Calculated properties

When BaGeN₂ [Cmce] is calculated with r²SCAN, the electronic permittivity by r2SCAN is 5.33. We ran r²SCAN on KGeBr3 [R3c] and found that its electronic permittivity by r2SCAN is 4.21. We ran r²SCAN on K3Nb(O2)4 [I-42m] and found that its electronic permittivity by r2SCAN is 2.66. We ran r²SCAN on ZrSrLi₂F₈ [I4̄] and found that its electronic permittivity by r2SCAN is 2.25.